First-principles data

DD-PBE0 on HSE06 geometries gives a vacancy–W defect pair (V_Hf–W_Hf) in hafnium zirconate (space group Pc, no. 7) (polar orthorhombic phase, Hf and Zr in alternate (001) planes, charge -1, spin 1/2, about C1 symmetry, nucleus: W with 7 O at 1.74 to 2.30 Å, part of the defect, 3.67 Å from the atom with the most spin) (remark: transition-metal guests' couplings missed their lab check; this charge is never the stable one; the PAW potential made test molecules' isotropic parts too large; the isotropic part lacks core polarization) an isotropic ¹⁸³W hyperfine coupling a of 0.07 MHz.